Computed values

cubic WCr4V3 (Im-3m) by MACE-MPA-0 (machine-learned potential) => bulk modulus B 287 GPa
cubic Rh4Zr4Sb3As (P-43m) by PET-MAD-S 1.6 (machine-learned potential) => bulk modulus B 136 GPa
tetragonal GaCo8 (I4/mmm) by DFT (r2SCAN) => bulk modulus B 196 GPa
tetragonal ZrLaAs (P4/nmm) by PET-MAD-S 1.6 (machine-learned potential) => bulk modulus B 63 GPa
cubic CoRhMgSi (F-43m) by DFT (PBEsol) => bulk modulus B 190 GPa
MgInBi (Pnma) by DFT (r2SCAN) => bulk modulus B 36 GPa
tetragonal Au2Zr3Hf (P4mm) by SevenNet-l3i5 (machine-learned potential) => bulk modulus B 125 GPa
rhombohedral Nb2SrBa2O8 (R-3m) by SevenNet-l3i5+D3(BJ) (machine-learned potential) => bulk modulus B 73 GPa